1. cubic Cd1 In4 O8 Zn1 (No. 216): DFT-PBEsol average electron effective mass 0.16 mₑ
2. cubic I4 Li1 Na3 (No. 215): vdW-DF average electron effective mass 0.36 mₑ
3. Pt1 Te2, atomically thin sheet: DFT-PBE (remark: doubtful) average electron effective mass 0.22 mₑ
4. triclinic In1 O7 Sc1 Si1 Sn1 (No. 1): DFT-PBEsol average electron effective mass 0.40 mₑ
5. α-Si$_{3}$N$_{4}$: DFT-PBE average electron effective mass 0.71 mₑ; vs expt.: Si3N4 (amorphous): electron mass 0.5 m_e (film, approximate value)
6. rhombohedral Al3 Cd1 Ga1 O8 Zn1 (No. 160), -1.5% biaxial strain in the (0001) plane: DFT-PBEsol average electron effective mass 0.30 mₑ
7. rhombohedral Cd2 Mg1 S5 Zn2 (No. 160), at 2 GPa: DFT-PBE average electron effective mass 0.18 mₑ
8. hexagonal BN, -1.2% biaxial strain in the (0001) plane: LDA (VWN) average electron effective mass 0.51 mₑ
9. BeCd2ZnSe4 (Pm): DFT-PBEsol average electron effective mass 0.10 mₑ
10. scheelite HfGeO$_{4}$, at 5 GPa: DFT-PBEsol average electron effective mass 0.74 mₑ
11. orthorhombic O3 Si1 Zn1 (No. 72), -1% biaxial strain in the (100) plane: DFT-PBEsol average electron effective mass 0.46 mₑ
12. KLiTa2O6 (R3), +1.2% biaxial strain in the (0001) plane: DFT-PBE average electron effective mass 0.67 mₑ